First-principles data

According to DFT (LDA), cubic CaZrF₆ (Fm-3m, No. 225) has a volume of 18.3 Å³ per atom.
According to mBJ, In₂SnS₅ (P1, No. 1) has a direction-averaged hole mass mh (harmonic mean) of 1.444 m₀.
At the DFT-PBEsol level, BaZn4Si3 (P4/mmm) shows a bulk resistivity at room temperature of 25.1 uOhm cm.
According to DFT-r2SCAN, CsRbNa₂Ti₂O₆ (Amm2, No. 38) has a frequency of the lowest Γ-point optical mode (negative values denote imaginary frequencies) of 36.80 cm⁻¹, a direction-averaged optical dielectric constant of 3.310 and a polarization-averaged long-wavelength refractive index of 1.819.